{"compound": "•Si≡O_3 centre near the Si(001)/SiO2 interface (model 4)", "system": "3.8 Å into the amorphous SiO2 from interface 1, total charge 0, reaction: Si• + H2 → Si-H + H", "method": "r²SCAN+rVV10", "remark": "one path at one site in one model; the same calculation in HSE06 missed its lab check", "energy of the initial state relative to the neutral dangling bond alone and H2 in the gas [eV]": 0.01, "energy of the transition state relative to the neutral dangling bond alone and H2 in the gas [eV]": 0.42, "energy of the final state relative to the neutral dangling bond alone and H2 in the gas [eV]": 0.29, "reaction energy from separated reactants to separated products [eV]": 0.37}
{"compound": "Si DB backed by three C atoms near the interface of SiO2 with the polar faces of 4H-SiC, interface model 3", "system": "0.6 Å into the 4H-SiC from interface 1, the Si face, (0001), of 4H-SiC against SiO2, total charge 0, reaction: Si• + H2 → Si-H + H", "method": "r2SCAN meta-GGA", "remark": "one path at one site in one model; the released atom ends up bonded, not free; the reactants have a lower arrangement; the same calculation in HSE06 missed its lab check", "energy of the initial state relative to the neutral dangling bond alone and H2 in the gas [eV]": 0.21}
{"compound": "dangling bond on an N atom bonded to three Ga, near Si3N4/polar-GaN interfaces", "system": "0.9 Å into the GaN from interface 2, the N face, (000-1), of GaN against Si3N4, total charge 0, reaction: N• + H2 → N-H + H", "method": "LC-ωPBE", "remark": "one path at one site in one model; the released atom ends up bonded, not free; the start is hardly a minimum; not checked against measurements", "energy of the initial state relative to the neutral dangling bond alone and H2 in the gas [eV]": 0.77}
{"compound": "near-interface trivalent germanium (two Ge back bonds, one O back bond), GeO2 on Ge(001)", "system": "0.9 Å into the Ge from interface 1, total charge 0, reaction: Ge• + H2 → Ge-H + H", "method": "r2SCAN meta-GGA", "remark": "one path at one site in one model; the released atom ends up bonded, not free; not checked against measurements", "energy of the initial state relative to the neutral dangling bond alone and H2 in the gas [eV]": 0.38, "energy of the transition state relative to the neutral dangling bond alone and H2 in the gas [eV]": 1.68, "reaction energy from separated reactants to separated products [eV]": 1.70}